DFT results

[GAM] Ir5Rh (Amm2), (110) surface, 4.6 Å film (remark: doubtful: it includes the strain energy of another functional's geometry): E_surf = 2.7 J m-2
[PET-MAD-S 1.6 (machine-learned potential)] (100)-oriented BaPd₂Au₄ surface (I4/mmm, No. 139), 10.5 Å thick film: E_surf = 0.8 J m-2
[PBEsol] wurtzite CdSe (P63mc), (10-10) surface, 14.9 Å film: E_surf = 0.3 J m-2
[r2SCAN+rVV10] (100)-oriented Fe₃Pt₄Ni₂ surface (C2/m, No. 12), 7.8 Å thick film (remark: doubtful: it includes the strain energy of another functional's geometry): E_surf = 2.5 J m-2